Calculated properties

With PET-OMAD-S (machine-learned potential), we obtain for Ga₂Al₃As₃Sb₂ (Cm) a Hill-averaged shear modulus GH of 31.74 GPa and a VRH Young's modulus of 80.42 GPa.
Calculations on the (11-20) surface plane of InGa₂SbAs₂ (P3m1) (8.6 Å film) with LDA (remark: doubtful: it includes the strain energy of another functional's geometry) yield a surface energy σ of 0.64 J m-2.